Simulation summary

With LDA on r2SCAN+rVV10 geometries, we obtain for an isolated slab with 5 metal-atom layers built from bulk ferroelectric Pca21 HfO₂ in the (111) orientation (polar axis along c, 4 H₂O adsorbed on each surface and 1 H⁺ transferred from the positive to the negative surface per 45 Å² cell) (remark: not checked against measurements; some molecules are loosely bound and turn easily; sensitive to the arrangement of H) a vacuum level difference between the polar faces (positive minus negative) of 0.93 eV.
Calculations on a free-standing (111) film of 2 cation layers cut from polar orthorhombic (Pca21) Hf0.5Zr0.5O2 (polar axis c, Hf and Zr in alternate planes, with 4 H2O taken up on each face and 1 × (H⁺ taken off on the positive face and H⁺ added on the negative face) per 45 Å² cell) with r2SCAN+rVV10 (remark: not checked against measurements; some molecules are loosely bound and turn easily; sensitive to the arrangement of H) yield a vacuum level difference between the polar faces (positive minus negative) of 1.02 eV and an ionization potential change ΔI compared with the bare slab (bulk valence band top to vacuum level, both faces averaged) of -1.58 eV.
With LDA on r2SCAN+rVV10 geometries, we obtain for an isolated slab with 8 metal-atom layers built from bulk ferroelectric Pca21 ZrO₂ in the (101) orientation (polar axis along c, 2 O per surface replaced by 2 F each, per 37 Å² cell) (remark: not checked against measurements; it may have no barrier to the lower form; only metastable) a vacuum level difference between the polar faces (positive minus negative) of -2.27 eV.